Crystal; Symmetry; Theory; Result
ordered Na₀.₅Li₀.₅GaS₂; No. 82; HSEsol; ΔH_f -1.10 eV atom⁻¹
rubidium hexafluoroscandate; No. 14; HSE06; computed energy gap 8.62 eV